Calculated properties

| Compound | Case | Method | Remark | Result |
|---|---|---|---|---|
| the aqueous conversion of [WO3(C2H4NO2)(OH)]²⁻ (distorted octahedral, singlet, ligand bound by 1 amine N and 1 carboxyl O) to [WO2(C2H4NO2)(OH)3]²⁻ (octahedral, singlet, ligand bound by 1 amine N) | balanced by liquid water; ligand, in any protonation state: glycinate | r²SCAN-D4/SMD//B3LYP-D4 with no outer waters | not checked against measurements | change in standard Gibbs free energy at 25 °C 20.6 kJ mol⁻¹ |
| aqueous cleavage of the Si-Si bond of Si(OSiH3)2(SiH3)-SiH3 (a cluster model of silicon under its native oxide) by water | 3 further explicit waters, in pure water, direct path with no adduct | r²SCAN-D4/SMD//B3LYP-D4 | this method missed its lab check | Gibbs energy change ΔG for forming the prereaction complex from the separated reactants at 25 °C 25.6 kJ mol⁻¹; ΔG‡ relative to separated reactants at 25 °C (TS1: Si–O forming, Si–Si breaking, H transfer) 86.4 kJ mol⁻¹; ΔG(INT) relative to isolated reactants (bond cleaved, new group on central atom, T = 25 °C) 61.2 kJ mol⁻¹; G(TS2, 3 H transfers) − G(separated reactants) at 25 °C 55.3 kJ mol⁻¹; relative Gibbs energy of the post-reaction complex (25 °C, separated reactants as zero) -94.0 kJ mol⁻¹ |
| cyclo-C(CH2CH3)(SiCl3)CHCHCHCH/NiSi(111) (Ni/Si termination) | - | r²SCAN+rVV10//rev-vdW-DF2 | the same calculation in rev-vdW-DF2 missed its lab check on binding energies | harmonic Gibbs free energy of adsorption at 10 Pa and 200 °C -0.51 eV; harmonic Gibbs free energy of adsorption at 10 Pa and 300 °C -0.18 eV; harmonic Gibbs free energy of adsorption at 10 Pa and 400 °C 0.15 eV |
| bare (0001)-oriented ruthenium surface | C atom (in C6H13S; bonded to 3 H and C) of reacted HexSH (split into C6H13S (on Ru) and H (on Ru)), coverage 0.99 per nm² | RPBE ΔSCF on r²SCAN+rVV10 geometries | its lab check passed, but had no case like this; other products may be lower | carbon 1s electron binding energy below the Fermi level after calibration against a single experimental peak 284.46 eV |
| gas-phase dissociation Rh(hfac)⁺ → Rh + hfac⁺ (rearranged) | hfac: hexafluoroacetylacetonato | ωB97M-V//ωB97X-D3(BJ) | not checked against measurements; a ground state's spin is unsure; an atom's spin-orbit lowering may be too small | dissociation energy D_0 5.69 eV |
| the gas-phase dissociative electron attachment e⁻ + Ru(C2Me2)(CO)3 → Ru(CO)3⁻ + MeC≡CMe | C2Me2: 2-butyne | ωB97M-V//ωB97X-D3(BJ) | not checked against measurements | 0 K thermochemical threshold energy 0.25 eV |
| α-cristobalite SiO2(101) with 4.9 single Si-OH groups per nm² | reaction O-SiMe3* + SiCl4 → O-SiCl3* + SiMe3Cl (inhibitor's displacement; following O-H* + SiMe3(NMe2) → O-SiMe3* + HNMe2; the grafted Si is bonded to one O of the surface), 1.63 nm² cell | transition-state theory on r²SCAN+rVV10 | not checked against measurements | decadic logarithm of the rate per available site in 1/s, from the gas phase over the barrier, at 1 Torr and 100 °C -33.4; decadic logarithm of the rate per available site in 1/s, from the gas phase over the barrier, at 1 Torr and 200 °C -26.5; decadic logarithm of the rate per available site in 1/s, from the gas phase over the barrier, at 1 Torr and 300 °C -21.9; decadic logarithm of the rate per available site in 1/s, from the gas phase over the barrier, at 1 Torr and 400 °C -18.7; log10 of the rate coefficient in s⁻¹ for crossing the barrier out of the adsorbed state at 100 °C -27.8; log10 of the rate coefficient in s⁻¹ for crossing the barrier out of the adsorbed state at 200 °C -19.8 |
| O-deficient site (V_O) with 2 H added, close to the a-HfO2/a-InGaZn4O7 interface | 0.9 Å into the amorphous InGaZn4O7 from interface 2 | r2SCAN | one site in one model; the passivant doesn't stay bonded at the defect; this method missed its lab check | r(O-H) at charge +4 0.976 Å; harmonic wavenumber of the O-H stretching vibration for charge state +4 3527 cm^-1; anharmonic ν̃(O–H) stretch, charge state +4 3287 cm^-1; harmonic O-D stretching-mode wavenumber in the +4 charge state 2568 cm^-1; O-D stretch frequency including anharmonicity, defect charge +4 2441 cm^-1 |
| hydroxylated (10-10) face of wurtzite-phase ZnO with singly coordinated OH at 3.0 nm⁻², bridging OH at 3.0 nm⁻² and molecular H2O at 3.0 nm⁻² | band of the bend of OH bonded to three Zn (mixed with the wag of OH2 bonded to Zn; the lower in wavenumber of 2 such; 4 modes per cell), 1.3 nm² cell | PBEsol | such values missed their lab check in r2SCAN+rVV10 | intensity-weighted harmonic frequency ΣI_iω_i/ΣI_i 1049 cm^-1 |
| a-InGaZnO4 (low density, 4.75 g/cc) | Ga atom (neighbours O at 1.82, 1.83 and 1.88 Å; nearest metal In at 3.12 Å; 1.8 Å from the defect) with the most spin in its sphere at an O vacancy holding one H (charge 0; as H on metal; the missing O was bonded to 2 In and 1 Ga; nearest metals Ga at 1.8 Å, In at 2.2 Å, In at 2.4 Å, Ga at 3.3 Å and Zn at 3.3 Å) | r2SCAN | not checked against measurements; a learned potential made the glass; it may ionize in a larger cell; this method's Ga and In couplings were 30 to 70% too small in two measured radicals; the isotropic part lacks core polarization; this form is never the stable one in HSE06 | isotropic component of the ⁶⁹Ga hyperfine coupling tensor 2199 MHz; ⁶⁹Ga hyperfine tensor eigenvalue closest to zero 2147 MHz; ⁶⁹Ga HFC tensor principal value of intermediate magnitude 2149 MHz; ⁶⁹Ga hyperfine coupling Azz (largest-magnitude principal value) 2302 MHz |
| MoH2(cyclo[CCHCHCHCH])Cp adsorbed on Mo(111) | - | optB88-vdW//rev-vdW-DF2 | the same calculation in rev-vdW-DF2 missed its lab check | formation energy w.r.t. Mo(s) + CH4(g) + H2(g) 6.93 eV |
| aqueous reaction H3PO4 + [Si(O)(OH)2(OSiH3)]⁻ → [Si(O)(OH)2(OP(O)(OH)2)]⁻ + SiH3(OH) | undissociated molecules at 1 mol/L in pure water, no explicit solvent | r²SCAN-D4/SMD//B3LYP-D4 | checked against only a few measurements | ΔG_rxn at 25 °C -73.1 kJ mol⁻¹ |
| Cl⁻ production by DEA to gas-phase RuO2Cl2 with RuO2Cl as the neutral fragment | - | ωB97M-V//ωB97X-D3(BJ) | not checked against measurements | 0 K thermochemical threshold energy -1.33 eV |
| gaseous GaH(NH2)2⁺ | doublet, cation of: diamidohydridogallium | ωB97X-D3(BJ) | - | centre-to-ligand Ga–H distance 1.520 Å; center-to-ligand d_min(Ga–N) 1.773 Å; longest centre–ligand distance r_max(Ga–N) 2.030 Å; smallest angle subtended at gallium by its hydrogen and nitrogen neighbours 112 degrees; maximum H–Ga–N valence angle 145 degrees; angle N-Ga-N 103 degrees |
| isolated neutral Co–Zn atom pair | lowest electronic state found, classical scattering by the repulsive part of the potential, by centre-of-mass energy | scalar-relativistic MP2 | not checked against measurements; less sure, as one determinant describes the pair poorly | diffusion cross-section Q⁽¹⁾ at E = 100 eV 3.46 Å²; diffusion cross-section Q⁽¹⁾ at E = 300 eV 2.15 Å² |
| CpH adsorbed on Si-terminated PtSi(011) (axes b < a < c) | - | rev-vdW-DF2 | this method missed its lab check | energy of adsorption (negative = exothermic) -2.18 eV; ΔE_form (ref. CH4(g) and H2(g)) 3.82 eV |